First-principles data

Formula	Space group	Theory	Result
Pd8Bi2Sb	Immm	r2SCAN	electrons per atom (filled shells, Pd 4d) 9.4; band centre from the Fermi level (filled shells, Pd 4d) -2.89 eV; electrons per atom (filled shells, Bi 6s) 1.7; band centre from the Fermi level (filled shells, Bi 6s) -11.32 eV; electrons per atom (filled shells, Bi 6p) 3.1; band centre from the Fermi level (filled shells, Bi 6p) -3.95 eV
Ba2MgSn3	Cm	r2SCAN	electrons per atom (filled shells, Ba 5p) 6.0; band centre from the Fermi level (filled shells, Ba 5p) -14.21 eV; electrons per atom (filled shells, Sn 5s) 1.6; band centre from the Fermi level (filled shells, Sn 5s) -7.41 eV; electrons per atom (filled shells, Sn 5p) 3.5; band centre from the Fermi level (filled shells, Sn 5p) -2.11 eV
WMnPt14	P4/mmm	r2SCAN	electrons per atom (filled shells, W 5d) 4.7; band centre from the Fermi level (filled shells, W 5d) -3.95 eV; electrons per atom (filled shells, Mn 3d) 5.5; band centre from the Fermi level (filled shells, Mn 3d) -2.90 eV; electrons per atom (filled shells, Pt 5d) 8.9; band centre from the Fermi level (filled shells, Pt 5d) -3.52 eV
Ca3IrGa2	Pnma	r2SCAN	electrons per atom (filled shells, Ir 5d) 8.4; band centre from the Fermi level (filled shells, Ir 5d) -2.54 eV; electrons per atom (filled shells, Ga 4s) 1.6; band centre from the Fermi level (filled shells, Ga 4s) -6.24 eV; electrons per atom (filled shells, Ga 4p) 2.8; band centre from the Fermi level (filled shells, Ga 4p) -1.90 eV